Computed values

Pt4MoNbSi6 (Pm), -1% uniaxial strain along [010] | PBE | average volume per atom 15.2 Å³/atom
TiZrSn2O6 (Fm-3m), on the lattice of Pb2ZrTiO6 | r2SCAN | theoretical minimum vertical band gap 2.146 eV
MnMgOS (Cm), +3.6% uniaxial strain along [100] | r2SCAN | magnetic moment 0.00 μB/atom
Ag3NaI4 (P-43m) | PBEsol | lowest q = 0 optical phonon frequency ν_opt (minus sign if imaginary) 24.42 cm⁻¹ | average high-frequency dielectric constant 4.560